MgO in the rock-salt structure with Be occupying 4 of the 16 Mg sites in the cell (one quasi-random cell, (001) film clamped to the lattice of NbN, space group P1, pseudocubic axes a ≤ b) was studied in LDA (remark: not checked against measurements; the rock-salt cell is far from its ideal form), where its maximum angular distortion of the unit cell from 90° equals 1.5 °.